According to r²SCAN+rVV10, trimethylgallium adsorbed on a full inhibitor layer of aniline (bound by aniline + OH* → C6H6N* + H2O; 4.2 per nm²) on amorphous HfO2 with 6.7 OH per nm² (1.19 nm² cell) (remark: one patch of a glass that a learned potential made) has a shortest Ga–C distance between the molecule and an inhibitor (Ga in the molecule, C in the inhibitor) of 2.81 angstrom, a z(Ga, precursor) − z(top heavy atom, undisturbed layer) of -0.2 angstrom and a net Bader charge of the adsorbed molecule of -0.04 e.